DFT results

r2SCAN meta-GGA predicts that an ordered alloy with S on 1 of 8 N sites in TiN in Fm-3m, #225 (neutral Ti8N7S cell of symmetry Fm-3m, in tension along [100], other stresses relaxed) has a volume change at 15% tensile strain of 10.0 %, a volume change at 17.5% tensile strain of 11.8 % and a volume change at 20% tensile strain of 13.5 %.

r2SCAN meta-GGA gives InAs in F-43m, #216 (uniaxial tension along [111] superimposed on a constant hydrostatic tensile stress of 2 GPa, other stress components relaxed, stress and strain relative to the hydrostatic state) a volume change at 1% tensile strain of 0.6 %, a volume change at 2.5% tensile strain of 1.6 %, a volume change at 5% tensile strain of 3.3 %, a volume change at 7.5% tensile strain of 5.1 %, a volume change at 10% tensile strain of 7.1 % and a volume change at 12.5% tensile strain of 9.4 %.